Computed values

OsLaBa$_{2}$O$_{6}$ (space group Fm-3m)
functional: DFT (r2SCAN)
average spin moment per Os atom including induced moments: 2.86 μ_B

Ba2CrS4 (space group Pnma)
functional: r2SCAN+rVV10
average spin moment per Cr atom including induced moments: 2 μ_B

ReKBr$_{6}$ (space group C2/c)
functional: DFT (r2SCAN)
average spin moment per Re atom including induced moments: 1.99 μ_B

Mn$_{2}$Sr$_{5}$N$_{6}$ (space group C2/c)
functional: DFT (r2SCAN)
average spin moment per Mn atom including induced moments: 2 μ_B

ScFeBa$_{2}$O$_{5}$ (space group P2$_{1}$/m)
functional: r2SCAN+U
average spin moment per Fe atom including induced moments: 5 μ_B

Mn$_{2}$Cs$_{3}$I$_{8}$ (space group R-3m)
functional: DFT (r2SCAN)
average spin moment per Mn atom including induced moments: 4.49 μ_B

GdCsTe$_{4}$ (space group P4/nbm)
functional: r2SCAN+rVV10
average spin moment per Gd atom including induced moments: 7 μ_B

MoF$_{3}$ (space group Pm-3m)
functional: r2SCAN+U
average spin moment per Mo atom including induced moments: 3 μ_B

NiBi$_{2}$O$_{6}$ (space group Pnnm)
functional: r2SCAN+U
average spin moment per Ni atom including induced moments: 2 μ_B

MoCrSiO$_{6}$ (space group P4$_{2}$nm)
functional: r2SCAN+U
average spin moment per Cr atom including induced moments: 3 μ_B
average spin moment per Mo atom including induced moments: 1 μ_B

CoBaSb$_{2}$ (space group Cmcm)
functional: DFT (r2SCAN)
remark: With all its spins parallel, the crystal lies 38 meV per spin above this order in r2SCAN+rVV10, which is far less than in the model. So its spins don't follow the model, and none of these values can be relied on
average spin moment per Co atom including induced moments: 1 μ_B

CuRhCoGe (space group F-43m)
functional: DFT (r2SCAN)
average spin moment per Co atom including induced moments: 1.2 μ_B

Fe$_{2}$Ca$_{2}$As$_{2}$N (space group C2/m)
functional: DFT (r2SCAN)
average spin moment per Fe atom including induced moments: 3.33 μ_B

VPaO$_{4}$ (space group Cmmm)
functional: DFT (r2SCAN)
average spin moment per V atom including induced moments: 2 μ_B

WV$_{2}$I$_{12}$ (space group C2/m)
functional: DFT (r2SCAN)
average spin moment per V atom including induced moments: 2 μ_B

PtV$_{2}$N (space group P6$_{3}$/mmc)
functional: DFT (r2SCAN)
remark: With all its spins parallel, the crystal lies 1.5 meV per spin above this order in r2SCAN, which is far less than in the model. So its spins don't follow the model, and none of these values can be relied on
average spin moment per V atom including induced moments: 0.47 μ_B